Simulation summary

Task: estimate the PBEsol result for the (010) surface of TiVSi4 in Amm2 (5.2 Å film).
Answer: work function 4.6 eV

Task: estimate the RPBE+D3 result for BaSnF4 in P4/nmm (remark: doubtful: it includes the strain energy of another functional's geometry).
Answer: formation energy -3.1 eV per atom

Task: estimate the r2SCAN result for La2MgZn in P4/mmm.
Answer: density of states within about 0.4 eV of the Fermi level 0.940 states/eV per atom and energy of mixing from LaZn and LaMg in the Pm-3m structure 32.86 meV/atom

Task: estimate the PET-OMat-S (machine-learned potential) result for the (110) face of Ru2 Ta1 Ti1 in P4/mmm (thickness t = 8.7 Å).
Answer: surface energy 2.2 J/m²

Task: estimate the LDA result for Cd2 O7 Zn5 in R3m (remark: doubtful: it includes the strain energy of another functional's geometry).
Answer: formation energy -1.6 eV per atom

Q: What does HSE06@PBE give for the (001) face of SC16 AlAs (thickness t = 10.4 Å)?
A: The electron affinity is 3.8 eV.
In the lab, AlAs (F-43m) shows an electron affinity of 3.5 eV (300 K).

Q: What does rev-vdW-DF2 give for a neutral vacancy on the Te sublattice in PbO-type FeTe (cell size N_atoms = 32)?
A: The density of states within about 0.4 eV of the Fermi level is 0.792 states/eV per atom, the spin polarisation near the Fermi level is 1.24 %, the net spin moment of the cell is 32.47 μB and the largest spin moment on one atom is 2.267 μB.

Q: What does PBEsol+D3(BJ) give for In4 S1 Se2 Te1 in Pm?
A: The formation energy is -0.4 eV per atom.

Q: What does PBE give for the (010) face of Co1 Cu1 V1 in Imm2 (thickness t = 3.5 Å) (remark: doubtful: it includes the strain energy of another functional's geometry)?
A: The surface energy is 2.9 J/m².

Q: What does mBJ give for Ga substituting for Mg (site 2 of 2) in MgZnO2 in C2/m (1 in 6)?
A: The calculated widest gap near the Fermi level is 3.315 eV and the calculated gap between filled and empty levels is 0.000 eV.
When Mg0.5Zn0.5O (alloy) is measured, the band gap is 4.5 eV (film).

Q: What does r2SCAN give for the (001) face of Al4 Ge1 O8 in C2/m (thickness t = 7.6 Å)?
A: The ionization potential is 6.9 eV.

Task: estimate the revTPSS result for the (10-10) face of 2H-AlN (thickness t = 16.2 Å).
Answer: ionization potential 5.6 eV
Measurements on AlN (P63mc) find an ionisation energy of 9.5 eV (air-exposed epitaxial film, unchanged after sputter and anneal, synchrotron ARUPS).

Q: What does r²SCAN+D3(BJ)-ATM give for the (010) surface of TiMoAl6 in C2/m (9.5 Å film) (remark: doubtful: it includes the strain energy of another functional's geometry)?
A: The surface energy is 2.2 J/m².

Task: estimate the PBEsol result for a nanosheet of Cl2 Ga1 Ni1 S2.
Answer: net magnetic moment 0.0 μB per atom

Task: estimate the PBE+D3(BJ) result for a nanosheet of Mo2 S1 Se3 in Pmn2_1 (number of layers: 1).
Answer: mean distance to the nearest neighbour 2.465 Å, height between the outermost atoms 3.406 Å, lattice constant a 3.249 Å and lattice constant b 5.624 Å

Task: estimate the rev-vdW-DF2 result for a nanosheet of Hf1 S1 Te1 in P3m1 (4-layer slab) (remark: doubtful: the differences between the cells may be largely numerical noise or rounding).
Answer: density of states within about 0.2 eV of the Fermi level 0.162 states/eV per atom

Task: estimate the LDA result for a nanosheet of Al1 Cl6 Ga1 in C2 (number of layers: 1).
Answer: ionization potential 8.1 eV

Task: estimate the SCAN result for a neutral vacancy on the Sb sublattice (site 3 of 3) in Al2 As1 Sb1 in P1 (cell size N_atoms = 24) (remark: doubtful: the moment doesn't fit the electron count, so bands are partly filled on this k-mesh).
Answer: net spin moment of the cell 0.664 μB and largest spin moment on one atom 0.081 μB

Q: What does PBEsol give for the (0001) face of O2 Sn1 in P3_221 (thickness t = 12.5 Å)?
A: The calculated band gap is 1.5 eV.
Experimentally, bulk O2 Sn1 (P42/mnm) has a band gap of 3.5 eV (approximate).

Q: What does SevenNet-0 (machine-learned potential) give for Ag1 Au1 in R-3m?
A: The volume is 18 Å³ per atom.

Q: What does PBE give for the (010) face of Ir2 Se3 in Pbcn (thickness t = 12.6 Å)?
A: The ionization potential is 5.0 eV.

Q: What does PBE give for a neutral vacancy on the Pt sublattice in a sheet of Hf1 Pt1 Se2 Te2 (cell size N_atoms = 36) (remark: doubtful)?
A: The density of states within about 0.4 eV of the Fermi level is 0.265 states/eV per atom.

Q: What does WC give for a neutral Ge vacancy in beta-Ge3N4 in P63/m (28-atom cell)?
A: The net spin moment of the cell is 4 μB and the largest spin moment on one atom is 0.387 μB.

Task: estimate the PET-OMAD-S (machine-learned potential) result for the (100) face of Mg3 N1 P1 in Pnma (thickness t = 5.9 Å).
Answer: surface energy 1.0 J/m²

Q: What does PBE+D3(BJ) give for the (010) face of As1 B2 N1 in C2/m (thickness t = 3.9 Å)?
A: The density of states within about 0.2 eV of the Fermi level is 0.183 states/eV per atom.

Q: What does HSE06 give for a thin film exposing the (111) face of F2 Sr1 (around 10 Å in thickness)?
A: The calculated band gap is 8.2 eV.

Task: estimate the LAK result for substitutional Hg on the Ga site (site 1 of 4) in As1 Ga6 Sb5 in Pmm2 (1 in every 12 substituted).
Answer: calculated gap between filled and empty levels 0.000 eV

Q: What does PBE give for the (001) surface of rock-salt HfC in Fm-3m (11.6 Å film)?
A: The work function is 4.1 eV.
In the lab, HfC (Fm-3m) shows a work function of 4 eV.

Q: What does r2SCAN give for Ge1 Si1 W1 in I4mm?
A: The density of states within about 0.2 eV of the Fermi level is 0.121 states/eV per atom.

Q: What does r²SCAN0 give for the (010) surface of Sc4AlGaN6 in C2/m (13.8 Å film)?
A: The ionization potential is 4.2 eV.

Q: What does PBEsol give for Co1 In2 Ni1 in P4/mmm (remark: doubtful: it includes the strain energy of another functional's geometry)?
A: The formation energy is 0.1 eV per atom.

Task: estimate the PW91 result for substitutional Bi on the W site in Mo1 S3 Se1 W1 in P3m1 (1 in every 4 substituted) (remark: doubtful: it includes the strain energy of another functional's geometry).
Answer: substitution energy 5.6 eV